First-principles data

formula; case; functional; remark; result
amorphous Al2O3 with 7.2 OH/nm²; "reaction [C2H3O2]* + MoF6 → F* + [C2H3O2]MoF5* at a full inhibitor layer of acetic acid (bound by AcOH + OH* → C2H3O2* + H2O; 5.4 per nm²), 1.11 nm² cell, gas at 10 Pa"; transition-state theory on r2SCAN+rVV10; "not checked against measurements; from a constrained structure, not a true saddle; one patch of a glass that a learned potential made; the constraint may raise the top; the reference layer relaxed to a lower form; the slab has a lower form; with estimated vibrations"; "log10 of the prefactor of the reaction from the adsorbed state in s⁻¹ (400 °C) 13.2; log10 of the rate constant of the reaction from the adsorbed state in s⁻¹ (400 °C) -5.4"
4H-SiC; Pt_{i} center, in the lowest form on its migration path; HSE; not checked against measurements; "lowest principal value of the elastic dipole (positive if it expands the crystal) (charge 0) 20.3 eV; middle principal value of the elastic dipole (positive if it expands the crystal) (charge 0) 29.4 eV; highest principal value of the elastic dipole (positive if it expands the crystal) (charge 0) 44.4 eV"